First-principles data

When the neutral Sb vacancy (V_Sb) (next to 2 S and 4 Te) in Sb6S2Te7 (P-1, triclinic) (30-atom cell, chemical potentials of the pure elements) is calculated with r2SCAN+D3(BJ) (remark: doubtful: it includes the strain energy of another functional's geometry), the defect formation energy is 1.2 eV.
We ran DFT (LDA) on the neutral Ni vacancy (V_Ni) in Ti3Mo2Ni (P4/mmm, tetragonal) (24-atom cell, chemical potentials of the pure elements) (remark: doubtful: it includes the strain energy of another functional's geometry) and found that its defect formation energy is 2.4 eV.
When a neutral Zn-on-Cd antisite in CdZn2SeTe2 (I-4m2) (30-atom cell, from the pure elements) is calculated with hybrid DFT (HSE06) (remark: doubtful: it includes the strain energy of another functional's geometry), the defect formation energy is -0.1 eV.
We ran PET-OMAD-S (machine-learned potential) on the neutral Cu vacancy (V_Cu) in Ba2AgCu (R3m, rhombohedral) (28-atom cell, chemical potentials of the pure elements) and found that its defect formation energy is 0.2 eV.